Computed values

Q: What does HSE06 on r2SCAN+rVV10 geometries give for Ca-doped wurtzite ZnO with Ca on 25% of cation sites ((0001) layer, +3% biaxial strain, one quasi-random Zn$_{36}$Ca$_{12}$O$_{48}$ structure, lowest polarization-inversion path found with no constraint on the path, 48 formula units)?
A: The calculated electronic band gap (at the transition state) is 3.15 eV.

Q: What does r2SCAN meta-GGA give for an In atom (bonded to 6 O at 2.04 to 2.44 Å) in amorphous In-Zn mixed oxide with a molar In-to-Zn ratio of 5:1 (pristine, quenched model 7) (remark: such values missed their lab check, which had only other elements; a learned potential made the glass)?
A: The indium-115 quadrupolar coupling C_Q is -367 MHz and the EFG asymmetry parameter η is 0.61.